Calculated properties

| Compound | Case | Theory | Remark | Result |
|---|---|---|---|---|
| Be+Ge co-substituted GaN in the zinc blende structure (cation site fractions: Be 25%, Ge 25%) | fully relaxed, single Ga24Be12Ge12N48 SQS | HSE06 on r²SCAN+rVV10 geometries | this method missed its lab check | calculated band gap (counting any defect levels) 3.42 eV |
| vacancy-compensated HfO2:Y (space group P42/nmc, 12.5 at.% Y on a cation basis, 3.12% of O sites empty, dopants successively filling neighboring cation planes ⊥ b of the polar phase) | supercell of Hf28Y4O62, σij = 0 for all components | DFT-HSE06 | not checked against measurements; the tetragonal cell is distorted, and is tetragonal only on average | calculated band gap (counting any defect levels) 5.97 eV |
| polar orthorhombic (Pca21) HfO2 with Ce on 12.5% of the cation sites | (001) film at 0% biaxial strain, one quasi-random Hf28Ce4O64 cell, lowest unconstrained path found for polarization reversal in 32 formula units | HSE06 on r²SCAN+rVV10 geometries | - | calculated band gap (at the transition state) 3.97 eV |
| monoclinic (P21/c) HfO2 with Y on 6.25% of the cation sites and compensating vacancies on 1.56% of the O sites | clamped to the polar phase's (001) plane at 0% biaxial strain, in its own lowest orientation, one quasi-random Hf30Y2O63 cell | DFT (LDA) | not checked against measurements | calculated band gap (counting any defect levels) 3.54 eV |
| HfO2 (polar orthorhombic, No. 29) doped with Sc and P on 9.38% and 9.38% of the cation sites respectively | fully relaxed, single Hf26Sc3P3O64 SQS | HSE06 on r²SCAN+rVV10 geometries | not checked against measurements | calculated band gap (counting any defect levels) 5.60 eV |
| polar orthorhombic (Pca21) Hf0.25Zr0.75O2 with Al on 6.25% of the cation sites and compensating vacancies on 1.56% of the O sites | stress-free, one quasi-random Zr23Hf7Al2O63 cell, uniform polarization reversal with the polar and spacer layers swapping roles | HSE06 on r²SCAN+rVV10 geometries | - | calculated band gap (at the transition state) 5.21 eV |
| Pca2_1 ZrO2:(Y,Gd) with 3.12% Y and 3.12% Gd on the cation sublattice and 1.56% charge-compensating V_O on the O sublattice | fully relaxed, single Zr30YGdO63 SQS | DFT-r2SCAN | not checked against measurements; 4f levels left out | calculated band gap (counting any defect levels) 3.78 eV |
| HfO2 + 12.5 at.% Gd (cation basis), orthorhombic Pbca, antipolar, with 3.12% of O sites empty to balance the dopant charge | in-plane lattice fixed to the polar phase's (111) plane at +2% biaxial strain, most stable orientation of this phase, one Hf28Gd4O62 special quasirandom structure | HSE06 on r²SCAN+rVV10 geometries | not checked against measurements; 4f levels left out | calculated band gap (counting any defect levels) 5.64 eV |
| yttrium and tungsten co-doped Hf0.5Zr0.5O2, antipolar orthorhombic phase (Pbca), at 12.5% and 6.25% of cation sites, respectively | fully relaxed, single Hf13Zr13Y4W2O64 SQS | HSE06 on r²SCAN+rVV10 geometries | not checked against measurements | calculated band gap (counting any defect levels) 3.81 eV |
| Sr/Ti co-substituted GaN in the layered hexagonal phase, kept flat, with cation-site fractions of 25% and 25%, respectively | fully relaxed, single Ga24Sr12Ti12N48 SQS | DFT-r2SCAN | the same calculation in HSE06 missed its lab check | calculated band gap (counting any defect levels) 1.24 eV |
| antipolar orthorhombic (Pbca) HfO2 with Al on 6.25% of the cation sites and Mo on 3.12% of the cation sites | stress-free, one quasi-random Hf29Al2MoO64 cell | HSE06 on r²SCAN+rVV10 geometries | not checked against measurements | calculated band gap (counting any defect levels) 3.29 eV |
| anatase TiO2 with 3 Ta for Ti and 1 Li for Ti in 16 formula units | lowest arrangement found, stress-free, space group Pmm2 | DFT (LDA) | not checked against measurements | calculated band gap 2.10 eV |
| magnesium and zirconium co-doped Al0.75Sc0.25N, rocksalt phase, at 2.08% and 2.08% of the cation sites, respectively | fully relaxed, single Al34Sc12ZrMgN48 SQS | HSE06 on r²SCAN+rVV10 geometries | this method missed its lab check | calculated band gap (counting any defect levels) 2.73 eV |
| 8-formula-unit SrTiO3 perovskite supercell with 4 Ba substituted for Sr | one quasi-random cell, (110) film at 0% biaxial strain, space group Cc | HSE06 on r²SCAN+rVV10 geometries | not checked against measurements; for one orientation of the dopants | calculated band gap 3.63 eV |
| NaTaO3 in its perovskite form | (110) film at +2% biaxial strain, space group Pna21 | DD-PBE0 on r²SCAN+rVV10 geometries | not checked against measurements | calculated band gap 4.38 eV |
| 8-formula-unit perovskite BaZrO3 cell containing 2 Y in place of Zr and 1 vacant O site | lowest-energy ordering found, stress-free Pmm2 structure | HSE06 on r²SCAN+rVV10 geometries | not checked against measurements | calculated band gap 3.99 eV |
| wurtzite GaN with Ca on 8.33% of the cation sites and Zr on 8.33% of the cation sites | (0001) film at +2% biaxial strain, one quasi-random Ga40Ca4Zr4N48 cell | DFT (LDA) | the same calculation in HSE06 missed its lab check | calculated band gap (counting any defect levels) 1.65 eV |
| zinc blende AlN with Ga on 12.5% of the cation sites and Lu on 12.5% of the cation sites | stress-free, one quasi-random Al36Ga6Lu6N48 cell | HSE06 on r²SCAN+rVV10 geometries | this method missed its lab check | calculated band gap (counting any defect levels) 4.30 eV |
| wz-AlN:Be,Zr with 4.17% Be and 4.17% Zr as percentages of all cation sites | fully relaxed, single Al44Be2Zr2N48 SQS | HSE06 on r²SCAN+rVV10 geometries | this method missed its lab check | calculated band gap (counting any defect levels) 5.05 eV |
| Sc-doped rutile TiO2 with 1 Sc replacing Ti and 1 interstitial Li per 16 formula units | lowest-energy config. found, stress σ = 0, s.g. P1 | DFT (LDA) | not checked against measurements; the rutile cell can't hold a distortion that may lower it | calculated band gap 1.93 eV |
| a bilayer of SnSSe (S-Sn-Se from the bottom) on SnSSe (Se-Sn-S from the bottom) in AcB AcB stacking | sites lettered from the bottom, anions in capitals | rev-vdW-DF2 with spin-orbit coupling | not checked against measurements | calculated band gap 0.66 eV |
| polar orthorhombic (Pca21) Hf0.5Zr0.5O2 with Ba on 3.12% of the cation sites and Ta on 6.25% of the cation sites | stress-free, one quasi-random Zr15Hf14Ta2BaO64 cell | DFT-HSE06 | not checked against measurements | calculated band gap (counting any defect levels) 5.06 eV |
| polar o-Hf0.5Zr0.5O2 with 12.5% of the cations replaced by Ti | (001) film biaxially strained by 0%, one Hf14Zr14Ti4O64 SQS, P reversal in 32 f.u., lowest path found, path unconstrained | HSE06 on r²SCAN+rVV10 geometries | - | calculated band gap (at the transition state) 4.94 eV |
| polar orthorhombic (Pca21) Hf0.5Zr0.5O2 with Lu on 6.25% of the cation sites and compensating vacancies on 1.56% of the O sites | (111) film at -2% biaxial strain, one quasi-random Hf15Zr15Lu2O63 cell, uniform polarization reversal with the polar and spacer layers swapping roles | HSE06 on r²SCAN+rVV10 geometries | - | calculated band gap (at the transition state) 5.24 eV |
| layered hexagonal AlN alloyed with Y (33.3% of the cation sublattice), flat layers imposed | in-plane cell vectors of the wurtzite phase's (0001) plane scaled by -3% biaxial strain, one special quasi-random Al32Y16N48 cell | r²SCAN+rVV10 | the same calculation in HSE06 missed its lab check | calculated band gap (counting any defect levels) 1.91 eV |
| Li/Ta co-substituted AlN in the layered hexagonal phase, kept flat, with cation-site fractions of 12.5% and 12.5%, respectively | fully relaxed, single Al36Li6Ta6N48 SQS | r²SCAN+rVV10 | the same calculation in HSE06 missed its lab check | calculated band gap (counting any defect levels) 0.28 eV |
| monoclinic (P21/c) ZrO2 with Mg on 6.25% of the cation sites and Nb on 12.5% of the cation sites | stress-free, one quasi-random Zr26Nb4Mg2O64 cell | HSE06 on r²SCAN+rVV10 geometries | not checked against measurements | calculated band gap (counting any defect levels) 4.57 eV |
| van der Waals bilayer of MoSSe in AbA BcB registry with the Se sides of its two Se-Mo-S layers facing each other | +4% in-plane biaxial strain, sites labeled bottom to top, uppercase for anions and lowercase for cations | rev-vdW-DF2 | not checked against measurements | calculated band gap 0.65 eV |
| van der Waals bilayer of WSSe in AbA BcB registry with the S sides of its two S-W-Se layers facing each other | compressed along the stacking direction at 2 GPa, stacking written bottom first, anions in caps | HSE06 on r²SCAN+rVV10 geometries | not checked against measurements | calculated band gap 1.44 eV |
| wurtzite AlN with Li on 16.7% of the cation sites and P on 16.7% of the cation sites | stress-free, one quasi-random Al32Li8P8N48 cell, lowest unconstrained path found for polarization reversal in 48 formula units | HSE06 on r²SCAN+rVV10 geometries | the saddle is unconfirmed | calculated band gap (at the transition state) 2.32 eV |
| Sr-substituted polar orthorhombic HfO2 with Sr on 6.25% of cation sites and 3.12% of the O sites vacant to compensate it | in-plane lattice fixed to the polar phase's (111) plane at +2% biaxial strain, most stable orientation of this phase, one Hf30Sr2O62 special quasirandom structure | DFT (LDA) | not checked against measurements; the best-oriented polar phase is strongly distorted | calculated band gap (counting any defect levels) 3.92 eV |
| periodic (101) heterostructure of rutile-structured TiO2 and ZrO2 | 3/1 cation-plane stacking, zero stress, P21/c symmetry | DD-PBE0 on r²SCAN+rVV10 geometries | not checked against measurements; the rutile cell can't hold a distortion that may lower it | calculated band gap 3.34 eV |